Simulation summary

| Compound | Space group | System | Method | Remark | Result |
|---|---|---|---|---|---|
| reaction EtCpH* → (EtCp)* + H* on Al-terminated Ni2Al3(10-11) | - | EtCpH: 1-ethylcyclopentadiene | harmonic transition-state theory on RPBE//rev-vdW-DF2 | - | log10(k_f/s⁻¹) at 200 °C 9.8; log10(k_f/s⁻¹) at 300 °C 10.5; log10(k_f/s⁻¹) at 400 °C 11.0; log₁₀(k_−1/s⁻¹), reverse step, per site with θ = 1 for each reacting adsorbate, T = 300 °C 6.7; log10 of the reaction probability per gas-surface collision at 300 °C -2.1 |
| InGaZnO4 | #10 | pair made of a lithium atom occupying a zinc lattice site and a lithium atom occupying a zinc lattice site, cation-ordered cell, M = 1 μB at charge +1, M = 0 μB at charge 0 | HISS | such values missed their lab check | 1D effective phonon energy ħΩ, charge +1, +1/0 CCD 25 meV; relaxation energy in charge state 0, from the equilibrium geometry of charge state +1 1.48 eV; Huang–Rhys factor in charge state 0, starting from the geometry of charge state +1 48; 1D effective phonon energy ħΩ, charge 0, +1/0 CCD 27 meV; emission FWHM at 0 K for electron capture in charge state +1 0.48 eV |
| gas-phase ion-pair formation e⁻ + Rh(Me-amd) → Rh⁺ + Me-amd⁻ + e⁻ | - | Me-amd: N,N'-dimethylacetamidinato | CCSD(T)//ωB97X-D3(BJ) | not checked against measurements; a ground state's spin is unsure; spin-contaminated; an atom's spin-orbit lowering may be too small | 0 K thermochemical limit for the reaction 8.72 eV |
| otherwise hydrogen-covered silicon (110) face | - | band of the umbrella of CH3 bonded to Si (one mode per cell) at the reacting site after the step SiH3CH3(g) → SiH2CH3* + H* (at two bonded surface atoms (bare Ge and bare Ge)), simulation cell of 1.3 nm² | rev-vdW-DF2 | the product may have lower forms | harmonic frequency 1235 cm^-1 |
| Si3H8(ads) → SiH3SiHSiH3(ads) + H(ads) on iPr-dad-precovered (0.6 nm⁻²) Co/Si-terminated CoSi(100) | - | 1.56 nm² cell, iPr-dad: 1,4-diisopropyl-1,4-diazabutadiene | RPBE//rev-vdW-DF2 | - | reverse activation barrier from the separately adsorbed products 0.78 eV; transition-state energy referenced to the vapour-phase reactant -1.53 eV |
| gaseous AlH3(PH3) | - | name: trihydrido(phosphine)aluminium | binary-encounter-Bethe (BEB) theory on G0W0 levels//ωB97X-D3(BJ) | not checked against measurements | total ionisation cross section σ_ion for 100 eV electrons 8.75 Å²; total ionisation cross section σ_ion for 200 eV electrons 6.35 Å²; total ionisation cross section σ_ion for 500 eV electrons 3.47 Å²; total ionisation cross section σ_ion for 1000 eV electrons 2.04 Å² |
| amorphous ternary oxide containing indium and zinc in a mole ratio of 5 to 1 | - | In atom (bonded to 5 O at 2.11 to 2.21 Å), defect-free, melt-quenched sample 7 | DFT-r2SCAN | such values missed their lab check, which had only other elements; a learned potential made the glass | ¹¹⁵In NMR quadrupolar coupling parameter C_Q -129 MHz; electric field gradient asymmetry parameter 0.77 |
| a free-standing (010) film of 6 cation layers cut from non-polar orthorhombic (Pbcn) HfO2 | - | indexed on a 4.9 × 5.7 × 5.2 Å cell, with 2 H2O taken up on each face per 25 Å² cell | one-shot HSE06 on r2SCAN+rVV10 orbitals and geometries | not checked against measurements; it may have no barrier to the lower form; sensitive to the arrangement of H; only metastable | ionization potential change ΔI compared with the bare slab (bulk valence band top to vacuum level, both faces averaged) -1.09 eV |
| amorphous ternary oxide containing gallium and zinc in a mole ratio of 1 to 1 | - | O atom (bonded to 1 Ga and 2 Zn; 3.56 Å from the defect) at interstitial H (charge +1; as a hydroxyl; nearest metals Zn at 2.4 Å, Zn at 2.5 Å, Zn at 2.5 Å, Ga at 3.0 Å and Zn at 3.0 Å) | LAK on r2SCAN geometries | such values missed their lab check; a learned potential made the glass | C_Q(¹⁷O) 3.19 MHz |
| MgO | Fm-3m | Li on Mg's site next to Na on Mg's site, charge 0, spin 1, about C2v symmetry, nucleus: Na with 6 O at 2.20 to 2.27 Å, part of the defect, 2.27 Å from the atom with the most spin | DFT-HSE06 | HSE06, which gave the structure, may spread the hole too far | ²³Na quadrupolar coupling constant C_Q -2.94 MHz; asymmetry parameter η 0.61; N↑ − N↓ in the atom's Voronoi cell 0.003 electrons; spin-up minus spin-down s occupation in the atom's PAW sphere -0.001 electrons; PAW-sphere p spin population of the atom 0.001 electrons |
| tetragonal (P42/nmc) Hf0.5Zr0.5O2 with La on 12.5% of the cation sites and compensating vacancies on 3.12% of the O sites | - | clamped to the polar phase's (001) plane at 0% biaxial strain, in its own lowest orientation, one quasi-random Hf14Zr14La4O62 cell | r2SCAN+rVV10 | this method missed its lab check; the tetragonal cell is distorted, and is tetragonal only on average | total energy relative to the ferroelectric orthorhombic (Pca2_1) film -15.5 meV per formula unit |
| SiO2 on the polar faces of 4H-SiC | - | Si atom (bonded to 4 C at 1.73 to 1.95 Å; 2.8 Å from the defect's centre; 3.7 Å into the 4H-SiC from the interface at the Si face (0001) of 4H-SiC) at a Si vacancy (charge +2; 5.8 Å into the 4H-SiC from the interface at the Si face (0001) of 4H-SiC) in a stack | PBEsol ΔSCF on HSE06 geometries | atoms' shifts narrowly missed their lab check; one small model of the interface; atoms move off their sites; the frozen core made Si's shifts 12% too large in test molecules | E_B(Si 2p) − ⟨E_B⟩(Si 2p inside defect-free 4H-SiC) 0.29 eV; initial-state (IS) core-level shift ΔE_IS of Si 2p, with the mean binding energy inside defect-free 4H-SiC taken as zero 0.37 eV; core-hole screening component of the silicon 2p XPS shift from the mean peak position inside the 4H-SiC without the defect -0.08 eV |
| reaction Mo(PhMe)2* → Mo(cyclo[C(CH2)CHCHCHCHCH])(PhMe)* + H* on Mo(110) precovered with 9.1 NH per nm² | - | A = 1.75 nm² | RPBE//rev-vdW-DF2 | the layer has a lower arrangement that the search missed; the barrier may be too high, as the path starts above the reactants' lowest state; the layer rearranges into a higher form than its reference, and a lower one may exist; the reactant is unbound in this method, so this means little | intrinsic activation energy of the surface step, from the adsorbed reactant 0.95 eV |
| vacant Si site near the boundary between Si3N4 and a Si(001) substrate | - | site with 4 bonded Si neighbours, 2.5 Å into Si from interface 1 | DFT-r2SCAN | one site in one model; includes a wider rearrangement of the stack; the carrier is trapped on other atoms nearby; its rebonding leaves an atom further out short of a bond; not converged with the cell's size; the same calculation in HSE06 missed its lab check | ε(+1/0) − E_VBM, Si 0.17 eV; ε(0/-1) − E_VBM, Si 0.36 eV; ε(-1/-2) − E_VBM, Si 0.76 eV |
| amorphous ternary oxide containing indium and gallium in a mole ratio of 2 to 1 | - | In atom (neighbours O at 2.11, 2.15, 2.21, 2.26 and 2.26 Å; H at 1.85 Å; nearest metal Ga at 3.01 Å; 1.85 Å from the defect) at an O vacancy holding one H (charge -1; as H on metal; the missing O was bonded to 2 In and 1 Ga; nearest metals In at 1.9 Å, In at 2.0 Å, Ga at 2.8 Å, In at 3.4 Å and In at 3.4 Å) | LAK on r2SCAN geometries | such values missed their lab check, which had only other elements; a learned potential made the glass; it may ionize in a larger cell; metals trap two of the electrons, and in HSE06 such forms are almost never as stable as charge +1; includes a lasting rearrangement of the glass | ¹¹⁵In NMR quadrupolar coupling parameter C_Q 225 MHz; electric field gradient asymmetry parameter 0.44 |
| HCN* → CN* + H* on Ir(111) at a CN precoverage of 6.8 nm⁻² | - | A = 1.03 nm² | harmonic transition-state theory on RPBE//rev-vdW-DF2 | the barrier may be too high, as the path starts above the reactants' lowest state; the layer rearranges into a higher form than its reference, and a lower one may exist; the search may have missed a lower arrangement of the layer | log10(k_f/s⁻¹) at 200 °C -3.5; log10(k_f/s⁻¹) at 300 °C -0.5; log10(k_f/s⁻¹) at 400 °C 1.6; log10 of the reactive sticking coefficient at 300 °C, neglecting site blocking by the layer -10.6 |
| amorphous ternary oxide containing gallium and zinc in a mole ratio of 5 to 1 | - | Zn atom (bonded to 5 O; 3.25 Å from the defect) at interstitial H (charge +1; as a hydroxyl; nearest metals Ga at 2.5 Å, Ga at 2.5 Å, Ga at 2.8 Å, Zn at 3.1 Å and Zn at 3.3 Å) | LAK on r2SCAN geometries | such values missed their lab check; a learned potential made the glass | ⁶⁷Zn quadrupole coupling C_Q (eQV_zz/h) 20.0 MHz |
| amorphous In-Ga oxide (In:Ga = 1:1) | - | In atom (bonded to 5 O and 1 H; to 5 O without the defect; 2.04 Å from the defect) at interstitial H (charge -1; as H on metal; nearest metals Ga at 1.6 Å, In at 2.0 Å, Ga at 2.7 Å, In at 2.7 Å and Ga at 3.3 Å) | HSE06 on r2SCAN geometries | such values missed their lab check, which had only other elements; a learned potential made the glass; usually not the lowest form at this charge | ¹¹⁵In NMR quadrupolar coupling parameter C_Q 194 MHz |
| non-crystalline SiC hydrogenated to 42 at.% H (cell formula Si40C44H60) | - | reaction Si-H + CH3OH → Si-OCH3 + H2 of one molecule with one Si-H bond, at one 1.5 Å bond picked for a low transition state and for a low product, with the attacked Si bonded to 1 H and 3 C, and the leaving H to 1 Si | r2SCAN+rVV10 | barely checked against measurements; the glass is a bond-switching model; probably about 0.2 eV too low, to judge by coupled cluster on molecules | saddle-point energy (isolated molecule + pristine glass taken as zero) 1.35 eV; barrier to reaction from the molecule's energetically most favourable state beside the bond 1.59 eV |
| reaction Rh(C2H4)2(Cp)* → Rh(C2H4)2* + (Cp)* on Rh(111) precovered with 1.9 (Cp) per nm² | - | A = 1.57 nm² | optB88-vdW//rev-vdW-DF2 | the same calculation in rev-vdW-DF2 missed its lab check on clean surfaces' barriers; any barrier to entering the layer is left out; only an estimate, as no saddle converged | transition-state energy referenced to the vapour-phase reactant -0.27 eV |
| MgCp2 adsorbed on hydroxylated hexagonal La2O3(0001), with 10.0 OH per nm² | - | coverage 0.83 per nm², intact | r2SCAN+rVV10 | partly dissociated, with a bond stretched by over 18%; one of several forms of this termination; the surface is metastable, as it has a lower form; a bond of the surface opens | surface deformation energy 1.19 eV; adsorbate deformation energy 1.79 eV; interaction energy between the deformed adsorbate and the deformed surface -4.66 eV; non-local dispersion part of the adsorption energy -0.65 eV |
| chlorinated α-Al2O3(0001) (5.1 nm⁻² terminal Cl, 5.1 nm⁻² bridging OH) | - | reaction O-H* + ZrCl4 → O-ZrCl3* + HCl (first ligand exchange), simulation cell of area 1.37 nm² | r2SCAN+rVV10 | not checked against measurements | energy change on reactant adsorption (adsorbed minus separated) -0.40 eV; ΔE_rxn (separated reactants → separated products) 1.31 eV; reaction energy ΔE at the best site sampled, with reactants and products at infinite separation 1.12 eV; reaction energy ΔE_r before product desorption, referenced to the separated reactants 1.56 eV |
| AlN(11-22) surface | #186 | wurtzite structure, 18.4 Å slab, relaxed in the 1×1 cell, a corrugated cut whose sides interlock by 0.31 Å, with Al outermost on one side and N on the other, on the side cut with N outermost, for the Al atom 1.28 Å below the outermost atom | DFT-r2SCAN | may depend on the slab's thickness | vertical shift from the bulk lattice site (positive towards the vacuum) 0.02 Å; in-plane displacement from the bulk position 0.15 Å; q_Bader 2.40 e; closest Al-N contact 1.83 Å; atomic magnetic moment 0.01 Bohr magnetons |
| reaction Cu(P(CH3)3)Cp(g) + 25/2 O3(g) → Cu(s) + P(CH3)3(g) + 5 CO2(g) + 25/2 O2(g) + 5/2 H2O(g) | - | - | ωB97M(2) with measured sublimation enthalpies | the same calculation in ωB97M-V missed its lab check | ΔH(298 K) of reaction -50.48 eV |
| bare (0001)-oriented Ru | - | band of the skeletal bend at Co bonded to six C and three Ru (mixed with the skeletal bend at Ru bonded to C, O and 9 Ru; one mode per cell) at the reacting site after the step CoCp(CO)2 → Co(C5H5)(CO)* + CO*, simulation cell of 1.0 nm² | rev-vdW-DF2 | such values missed their lab check in r2SCAN+rVV10; the product may have lower forms | harmonic frequency 449 cm^-1 |
| 4H-SiC | - | pair made of a phosphorus atom occupying a silicon lattice site and the silicon vacancy, hexagonal and quasi-cubic Si sites, net spin 2 μB at charge +1 and 3 μB at charge 0, metastable configuration at charge +1 | HISS + one-dimensional multiphonon theory with HSE06 coupling | the same atoms are lower as another defect; may be a broken-symmetry spin state; the spin is unsure; such values missed their lab check badly, and real capture can be far faster | hole trapping cross-section at room temperature, direct multiphonon mechanism, trap charge 0 before capture 4.8e-18 cm² |
| hydroxylated (001) surface of monoclinic ZrO2 with 7.5 bridging OH groups per nm² | - | band of the Zr-O stretch of OH bonded to two Zr (mixed with the bend of OH bonded to two Zr; one mode per cell) at the reacting site after the step O-H* + MoO2Cl2 → O-MoO2Cl* + HCl, simulation cell of 1.1 nm² | rev-vdW-DF2 | the product may have lower forms | average length of the bonds undergoing the stretching vibration 2.155 Å |
| silicon-rich hydrogenated amorphous silicon nitride (SiN:H) with 13% H (modelled as Si52N56H16) | - | one N2 molecule, at one cell's lowest site, centred 2.36 Å from the nearest atom of the undisturbed glass, closest contact N to H 2.46 Å | rev-vdW-DF2 on r2SCAN+rVV10 geometries | not checked against measurements; the glass is a bond-switching model; for the intact gas, which may also react with the glass | E(host + dissolved gas) − E(host) − E(free gas) -0.14 eV |
| bilayer of GaSe-type GaInS2 (S-In-Ga-S from the bottom) on PtSe2 in AbC BccB stacking | - | stacking order: bottom → top, anions: uppercase, in-plane lattices: strained to match | optB86b-vdW | not checked against measurements | electrostatic potential difference (vacuum above minus vacuum below) 348.0 mV; interlayer C-mode frequency (rigid-layer approximation) 13.4 cm^-1; layer-breathing mode (LBM) frequency for rigid layers 27.4 cm^-1 |
| metathesis reaction NbCl5 + Ga(CH3)3 → Nb(CH3)Cl4 + Ga(CH3)2Cl in the gas phase | - | - | PBE0-D3(BJ)//ωB97X-D3(BJ) | not checked against measurements | ΔH_rxn at 298 K -30.6 kJ mol⁻¹ |
| hydroxylated α-cristobalite SiO2(101) (single silanols, 4.9 OH/nm²) | - | B atom (in a molecule with no bond to the surface; bonded to 3 O) of intact adsorbed B(OEt)3, adsorption density 0.61 nm⁻² | PBEsol ΔSCF on r2SCAN+rVV10 geometries | not checked against measurements | core-level B 1s binding-energy shift (relative to B bonded to 3 O in gaseous B(OEt)3) 0.93 eV |
| NiAl3 | Pnma | cementite-type structure, axes c < a < b, in tension along [001], other stresses relaxed | DFT-r2SCAN | - | stored elastic energy at 1% elongation 0.7 meV/atom; stored elastic energy at 2.5% elongation 4.1 meV/atom; stored elastic energy at 5% elongation 15.3 meV/atom; stored elastic energy at 7.5% elongation 32.4 meV/atom; stored elastic energy at 10% elongation 53.4 meV/atom; stored elastic energy at 12.5% elongation 75.7 meV/atom |